Simulation summary

With HSE06 ΔSCF on r2SCAN+rVV10 geometries, we obtain for a C atom (in C13H17O4Zr; bonded to 3 H and O) of the adsorbed product of the step O-Zr(MeCp)2(OMe)* + O3 → O-Zr(MeCp)(OMe)(MeCpO3)* (earlier: Zr(MeCp)2Me(OMe) binds at O-H and loses Me as CH4) on α-cristobalite SiO2(101) with 4.9 Q³ silanols/nm² (coverage 0.61 per nm²) (remark: not checked against measurements; the product may have lower forms) a core-level C 1s binding-energy shift (relative to C bonded to 3 H and O in gaseous Zr(MeCp)2Me(OMe)) of 0.71 eV.